First-principles data

| Crystal | Space group | System | Method | Remark | Result |
|---|---|---|---|---|---|
| SiClF* decomposition to SiF* + Cl* on the Si termination of C49-TiSi2(021) in the a < c < b cell setting | - | - | harmonic transition-state theory on rev-vdW-DF2 | this method missed its lab check on barriers | log10 of the forward rate constant in s⁻¹ at 200 °C 7.2; log10 of the forward rate constant in s⁻¹ at 300 °C 8.1; log10 of the forward rate constant in s⁻¹ at 400 °C 8.8; 300 °C reverse rate constant per site at unit coverages, log10(k/s⁻¹) 3.1 |
| gas-phase dissociative ionization e⁻ + AsCl2(OEt) → AsCl2⁺ + OEt + 2 e⁻ | - | - | ωB97M-V//ωB97X-D3(BJ) | not checked against measurements; a structure keeps a stray imaginary mode | thermochemical reaction threshold ΔE(0 K) 11.73 eV |
| gaseous HfF4(NMe3) | - | name: tetrafluoro(trimethylamine)hafnium | binary-encounter-Bethe (BEB) theory on Hartree-Fock orbitals with an ωB97M-V threshold | not checked against measurements; Hartree-Fock's electronic state may differ from DFT's | total electron impact ionisation cross-section at 100 eV 16.1 Å²; total electron impact ionisation cross-section at 200 eV 14.1 Å²; total electron impact ionisation cross-section at 500 eV 8.92 Å²; total electron impact ionisation cross-section at 1000 eV 5.59 Å² |
| aqueous species Ru(C6H5O2)(H2O)4²⁺ | - | octahedral, doublet, ligand bound by 1 phenolic O and 1 phenolic OH, protonated at coordinated phenolic O; ligand, in any protonation state: catecholate | B3LYP-D4/C-PCM with no outer waters | - | O–H bond length for the most positively charged H 0.975 Å; zero point energy EZP 528.9 kJ mol⁻¹; CN_Ru 6 |
| anatase TiO2 with 3 Te for Ti in 8 formula units | - | one quasi-random cell, stress-free, space group P1, the ideal anatase cell's axes a ≤ b | LDA | not checked against measurements; the anatase cell is partly reconstructed | lattice constant a 3.578 Å; unit cell parameter b 3.756 Å; c-axis lattice constant 11.010 Å; V per formula unit 36.39 Å3; largest absolute difference between a cell angle and 90° 10.0 degrees |
| gas-phase reaction SbCl2(SMe) → SbCl2 + SMe | - | - | a collision-limit estimate on r2SCAN-D4//PBE0-D3(BJ) | not checked against measurements | upper bound on log10(k∞/s⁻¹) at 200 °C -7.8; upper bound on log10(k∞/s⁻¹) at 300 °C -3.2; upper bound on log10(k∞/s⁻¹) at 400 °C 0.0 |
| Al (aluminum) | Fm-3m | open step along [11-2] on the (111) surface, vicinal (132), 5.7 Å terraces, step height 1 ML, no reconstruction, Al site with CN = 11 for r_cut = 3.41 Å | PBEsol | - | displacement Δz from the ideal bulk site along the outward normal of the vicinal surface 0.03 Å; mean bond-length relaxation (d − d_bulk)/d_bulk 0.0 % |
| diamond-cubic germanium | - | Cu at a substitutional site, net magnetization 1 μB (q = 0), 2 μB (q = -1) | HSE06 | the spin is unsure; such barriers missed their lab check, and real ones can be far lower | Marcus electron-capture barrier, q = 0 2.11 eV; hole capture barrier from Marcus theory (initial charge state -1) 0.07 eV |